Computed values

Compound, System, Method, Remark, k_stretch(Ni–C) for the nearest C [eV/Å²], Ni–C stretching force constant for the 2nd to 4th nearest C atoms [eV/Å²]
diamond (C), "point defect Ni(C), charge state +1, 1 unpaired electron", HSE, "rough, as its spin state depends on the k-points; rough, as a distortion around the defect is nearly unstable", 24.7, 22.5